First-principles data

| formula | space group | case | observed | theory | result |
|---|---|---|---|---|---|
| CuNiMoO5 | C2/c, no. 15 | - | - | r²SCAN | bulk modulus 86 GPa |
| Ba2NiC2 | P-3m1, no. 164 | - | - | r²SCAN | largest atomic moment 0.15 μB; magnetisation 0.12 T; size of the spin polarisation at Fermi level 15 % |
| ordered GeSe0.8S0.2 | Pnma, no. 62 | - | - | HSE06+D3 | calculated band gap 1.47 eV |
| BaNi2HfO6 | Pmm2, no. 25 | - | - | r2SCAN+U | energy of formation -2.31 eV/atom |
| HfVZn2 | Imm2, no. 44 | - | - | r²SCAN | volume 15.7 Å³/atom |
| Ni2FeCrO5 | C2/m, no. 12 | - | - | r2SCAN+U | volume 10.1 Å³/atom |
| Ca3YTiNb3O12 | Pc | - | - | r²SCAN | largest atomic moment 0.44 μB; magnetisation 0.00 T; size of the spin polarisation at Fermi level 0.00 %; lead of parallel spins over the best other order -8 meV per magnetic atom |
| Sc2Ta3Ir5 | P4/mmm, no. 123 | - | - | r²SCAN | energy of formation -0.76 eV/atom |
| Ga2C | P2/m, no. 10 | - | - | r²SCAN | volume 16.4 Å³/atom |
| Bi2SbTe5 | P-3m1, no. 164 | - | - | r2SCAN+rVV10 | volume 34.2 Å³/atom |
| GeC2Br2(0001) slab | P-3m1, no. 164 | - | - | r2SCAN+D4 | surface energy 0.07 J/m2 |
| La3Th3PaO13 | R3m | - | - | r²SCAN | energy of formation -3.98 eV/atom |
| MgWMo2Se6 | Imm2, no. 44 | - | - | r2SCAN+rVV10 | volume 20.4 Å³/atom |
| V2Mo2C3(201) slab | C2/m, no. 12 | - | - | r²SCAN | work function 4.01 eV |
| BiGeSe4 | Pbcn, no. 60 | - | - | r2SCAN+rVV10 | calculated least direct gap 1.60 eV |
| CaV4CoInSi | Pmm2, no. 25 | - | - | r²SCAN | calculated band gap 0.00 eV |
| SnSi3 | Cmmm | - | - | r²SCAN | density 3.71 g/cm³; energy above competing phases 68 meV/atom; cohesive energy 4.25 eV/atom; states at Fermi level 0.10 per eV per atom |
| Na6Cd2O2(O2)3 | R3m | - | - | r2SCAN+rVV10 | volume 12.6 Å³/atom |
| copper pyroarsenate | C2/c, no. 15 | - | Cu2As2O7 (monoclinic): density 4.67 g/cm³ | r2SCAN+U | density 4.69 g/cm³; energy above competing phases 3 meV/atom |
| Y2GaP | Cmcm, no. 63 | - | - | r²SCAN | bulk modulus 79 GPa |
| Ag4NiTe4 | R-3 | - | - | r2SCAN+rVV10 | net moment 0.00 μB/atom |
| Sr7Sc2Ti4V2Sb2O17 | I4/mmm, no. 139 | double counting: following, bands: pbesol, kelvin: 600 | - | PBEsol+DMFT at 600 K | magnetic ions' share of the states at the poorer edge of the gap by DMFT, taken as 0 if there is no gap or a wide band sets it 0.00 % |
| Cu2BeGeSe4 | I-4, no. 82 | - | - | r2SCAN+rVV10 | shear modulus 37 GPa; Young's modulus 94 GPa |
| Cu2MnTiO6 | P21/m, no. 11 | - | - | r2SCAN+U | energy of formation -1.84 eV/atom |